Calculated properties

According to PBEsol ΔSCF on r²SCAN+rVV10 geometries, a surface Pt atom (bonded to 9 Pt, and to O of the adsorbate; 0.1 Å above the adsorbate-free surface's top heavy atom; one of 5 alike) beside the adsorbed product of the step RuO4 → RuO3* + O* on bare (111)-oriented platinum surface (adsorbed at an areal density of 0.94/nm²) (remark: its lab check passed, but had no case like this; the program warned about the relaxation's electronic state; the product may have lower forms) has a core-level Pt 4f7/2 binding energy (from the Fermi level, calibrated to one measured line) of 71.23 eV and a core-level Pt 4f7/2 binding-energy shift (relative to the substrate's own line) of 0.17 eV.